Compound, Symmetry, System, Theory, Result
Sr2CuB2O6, P21/c, "(10-1) face, O (out of BO) termination above Sr, B (out of BO) and O", r²SCAN, local magnetic moment of the topmost Cu atoms 0.55 μB
Ta6Mo5Mn, Immm, "(001) surface, ending in Ta2Mo2 over Ta2MoMn", r²SCAN, local magnetic moment of the topmost Mn atoms 2.61 μB
Mo7La7O30, R-3, "(10-10) face, 2 O (out of 5 O) termination above 2 O (out of 3 O), La (out of LaO), LaO, Mo, Mo (out of MoO), O, O (out of MoO), O (out of LaO), O, O (out of 3 O), 2 O, 3 O (out of 5 O) and LaMo", r²SCAN+U, local magnetic moment of the topmost Mo atoms 0.01 μB
Mg2Rh3Te, P-3m1, "(11-20) surface, ending in Mg2Rh3Te over Mg2Rh3Te", r²SCAN, local magnetic moment of the topmost Rh atoms 0.00 μB
Co2YGe2, I4/mmm, "(103) face, Co termination above Ge", r²SCAN, local magnetic moment of the topmost Co atoms 1.73 μB
Ag2Eu3, P4/mbm, "(310) face, Ag termination above 2 Eu", r²SCAN, local magnetic moment of the topmost Eu atoms 6.99 μB
UGeS, P4/nmm, "(101) face, S termination above Ge", r²SCAN, local magnetic moment of the topmost U atoms 2.31 μB
CoSn(BO3)2, R-3, "(10-14) surface, ending in 2 O over CoSnB2O2", r²SCAN+U, local magnetic moment of the topmost Co atoms 2.55 μB
GdB12, Fm-3m, "(110) face, half a plane of GdB2 termination above 5 B", r²SCAN, local magnetic moment of the topmost Gd atoms 6.94 μB
ilmenite-type SnMnO3, R-3, "(10-14) face, O termination above 2 O", r²SCAN+U, local magnetic moment of the topmost Mn atoms 4.14 μB
FeVO4·H2O, P-1, "(001) surface, ending in O over O and FeH2", r²SCAN+U, local magnetic moment of the topmost Fe atoms 3.88 μB
Ti2CrS6, C2/m, "(10-1) face, S termination above S, Ti and S", r²SCAN+rVV10, local magnetic moment of the topmost Cr atoms 2.52 μB